Computed values

| formula | space group | case | theory | remark | result |
|---|---|---|---|---|---|
| Ca₂MgPd₂ | C2/m, #12 | - | optB86b-vdW | - | calculated band gap 0.0 eV |
| HfN₄Ti₂Zr | Pmmm, #47 | - | r2SCAN+D3(BJ)-ATM | - | calculated band gap 0.0 eV |
| CoNi₂Pt₂ | I4mm, #107 | - | r2SCAN | without LO-TO splitting | highest zone-center phonon frequency 255 cm-1 |
| rhombohedral BaBiO₃ | R3̄, #148 | +1.6% axial strain in the [0001] direction | r2SCAN+D3(BJ) | - | energy relative to the unstrained cell 1.683 meV/atom; uniaxial stress, positive in tension 2.034 GPa |
| CSi₉ | I4̄, #82 | - | MS1 | - | formation energy 0.1 eV/atom |
| B₂BaSiTe₆ | P1, #1 | - | PBEsol | - | calculated band gap 1.1 eV |
| Ti3InB | Pm-3m | - | optB88-vdW | - | formation energy -0.4 eV/atom |
| BaSr2La3N3O3 | Cm | - | r2SCAN | - | highest zone-centre vibration of the computed cell 463.1 cm⁻¹; energy of mixing from BaLaNO and SrLaNO in the R3m structure 3.937 meV/atom |
| BaCdCu₂Zn | I4̄m2, #119 | cell parameters taken from BaCdAu₂Zn | HSE06 | - | lowest optical phonon at the zone centre (negative if imaginary) 70.82 cm⁻¹ |
| Mo4ZrN4 | I4/m | - | HSEsol | - | calculated band gap 0.0 eV |
| C₂N₂S₂Zn | P2₁/c, #14 | - | MACE-MPA-0+D3(BJ) (machine-learned potential) | - | formation energy 0.0 eV/atom |
| NZr₂ | P3̄m1, #164 | - | PBEsol | - | volume 16 Å³/atom |
| Ag₂BiBr₄Cl₂Na | P1, #1 | - | PBEsol | - | mean electronic relative permittivity 4.730; long-wavelength refractive index (mean over directions) 2.175 |
| AlIn3P2AsSb | P1 | - | PET-OMat-S (machine-learned potential) | - | longitudinal speed of sound in a polycrystal 4.425 km/s; transverse speed of sound in a polycrystal 2.488 km/s; elastic Debye temperature 272.1 K |
| Cd₄Mg₃Se₂Te₅ | R3m, #160 | cell parameters taken from Hg₄Mg₃Se₂Te₅ | r2SCAN | - | calculated smallest direct gap 1.108 eV |
| K₃NbO₉Ta₂ | Cmmm, #65 | - | r2SCAN | doubtful | hole mass (harmonic mean over directions) 1.476 m_e |